Computed values

Q: What does HSE06 give for Al substituting for Ge in CoGeO3 (space group C2/c) (1 in 8) (remark: doubtful: it includes the strain energy of another functional's geometry)?
A: The substitutional energy is -2.1 eV.

Q: What does PBEsol give for Pb_Ge (site 1 of 3) in Ir3La2MgGe4 (space group C222, no. 21) (1 in every 12 substituted)?
A: The substitutional energy is 1.9 eV.

Q: What does PET-OMat-S (machine-learned potential) give for Ba_Sr in InCaSr2N (space group P4/mmm, no. 123) (1 in every 12 substituted)?
A: The substitutional energy is 0.4 eV.

Q: What does r²SCAN give for Mn substituting for Ir (4-fold site) in La2Ir3CuP4 (space group C222) (1 in 9)?
A: The substitutional energy is -0.1 eV.

Task: estimate the LDA result for As substituting for S (site 4 of 4) in Ta2WMoS8 (space group Imm2) (1 in 16) (remark: doubtful: it includes the strain energy of another functional's geometry).
Answer: substitutional energy 2.2 eV

Task: estimate the BEEF-vdW result for Sn_Al in B8 aluminum arsenide (1 in every 18 substituted) (remark: doubtful: it includes the strain energy of another functional's geometry).
Answer: substitutional energy 1.1 eV

Task: estimate the r2SCAN+rVV10 result for Mn_Ti in Ni7Ti (space group Fm-3m, no. 225) (1 in every 4 substituted) (remark: doubtful: it includes the strain energy of another functional's geometry).
Answer: substitutional energy 0.6 eV

Q: What does rVV10 give for Al_W in 2H-tungsten diselenide (space group P6_3/mmc, no. 194) (1 in every 8 substituted)?
A: The substitutional energy is 2.2 eV.

Q: What does HSE06 give for S_O in Bi2SrO6 (space group P-31m, no. 162) (1 in every 18 substituted)?
A: The substitutional energy is 1.9 eV.

Task: estimate the r2SCAN+rVV10 result for Mn_Si in Mn5Si3-type Zr5Si3 (1 in every 12 substituted).
Answer: substitutional energy 2.8 eV

Task: estimate the LDA result for Si_Al (site 2 of 2) in Al2Ga2BAs5 (space group R3m, no. 160) (1 in every 8 substituted) (remark: doubtful: it includes the strain energy of another functional's geometry).
Answer: substitutional energy 1.6 eV

Task: estimate the r²SCAN result for a substitutional vanadium impurity at the Ta site (site 2 of 3) in Al2Ta5TiC4 (space group P-3m1, no. 164) (1 in every 20 substituted).
Answer: substitutional energy 0.2 eV